Compound & Symmetry & System & Method & Remark & Minimum optical phonon frequency ω$_{min}$ at the Γ point (imaginary modes negative) [cm^-1] \\
\hline
Al1 B1 N1 P1 & #187 & - & r2SCAN+D3(BJ)+SOC & - & -29.95 \\
Ag1 Au3 O2 & #166 & +1.5% biaxial (0001) strain at constant perpendicular cell length & DFT (PBEsol) & - & 54.68 \\
1T-TaS$_2$ & - & uniaxial [1-100] strain of +0.5% & DFT (LDA) & - & 228.6 \\
La2 O6 Sn1 Ti1 & #148 & - & DFT (PBE) & - & -89.17 \\
Ca2 Hf1 O6 Zr1 & #123 & - & SevenNet-l3i5 (machine-learned potential) & - & -215.8 \\
B4 N3 P1 & #187 & - & GFN1-xTB (tight binding) & doubtful: it relaxed to a cell whose proportions differ from the given one's by over 8% & -738.0 \\
Ga2TeSe & P-3m1 & -1.5% uniaxial strain along [1-100] & PBE+D3(BJ) & - & 19.12 \\
Cl1 Sc3 Si2 & #164 & - & PET-OMAD-S (machine-learned potential) & - & 116.1 \\